Simulation summary

RPBE run on Pt/Ru(0001), 250 °C, 10000 Pa (remark: counted from water less hydrogen) finished: O adsorbate energy = 2.26 eV